DFT results

## Nd2RhCu (P21/m)
DFT-r2SCAN results
remark: 4f moments left out
net magnetic moment μ: 0.00 Bohr magnetons per atom

## Cd2MoO4(SeO3) (P21)
DFT-r2SCAN results
net magnetic moment μ: 0.00 Bohr magnetons per atom

## La2Cu2Hg (Cmmm)
DFT-r2SCAN results
net magnetic moment μ: 0.00 Bohr magnetons per atom

## LaSnO (P4/nmm)
HISS results
calculated bandgap energy E_g from HISS: 0.00 eV

## TaNiOs (P21/m)
DFT-r2SCAN results
formation energy: -0.19 eV atom⁻¹

## La2ZrO5 (Pnma)
Boltzmann equation in r2SCAN results
coherence fraction κ_C/(κ_P + κ_C) at 300 K from r2SCAN BTE calculations: 27.56 %
mean fractional phonon linewidth at T = 300 K from r²SCAN Boltzmann transport calculations: 6.85 %
isotropic average of the lattice thermal conductivity at 300 K at the r2SCAN level: 1.94 W/mK

## (211) Nb3Mo3AlSn surface (Pmm2)
r2SCAN+rVV10 results
surface energy per unit area: 2.70 J/m²

## ZnAlSbTe (R3m)
r2SCANh results
remark: without LO-TO splitting
highest optical phonon frequency at Γ: 324 cm⁻¹

## (11-20) LaAg2Zn3 surface (P6/mmm)
DFT-r2SCAN results
electron work function: 3.68 eV

## MoRu3 (P63/mmc)
DFT-r2SCAN results
volume per atom: 14.0 Å3/atom

## K3V5O14 (P31m)
r2SCAN+rVV10 results
bulk modulus B: 49 GPa

## CaCd2O3 (Immm), temperature: 900, carriers: holes, doping: 19
DFT-r2SCAN results
AMSET input longitudinal modulus: 219 GPa

## actinium oxybromide (AcOBr) (P4/nmm)
rev-vdW-DF2 results
calculated band gap: 4.08 eV

## Ag2Ga2Se3S (C2)
DFT-HSE06 results
formation energy: -0.59 eV atom⁻¹

## Ti2Ge (P-62m)
r2SCAN+rVV10, for the best-conducting or the mean polarisation results
remark: above a zero of ε1 at 0.76 eV that is too damped to count
energy of the lowest-lying plasmon mode for the most conducting or the mean polarization: 18.13 eV

## Tl2PdF5 (P4/mmm)
HSE06 with independent particles results
Abbe number ν_d calculated with HSE06 bands: 3.5
independent-particle optical dielectric constant from the HSE06 band structure: 3.51
optical absorption coefficient at 193 nm (HSE06 bands): 48.83 per μm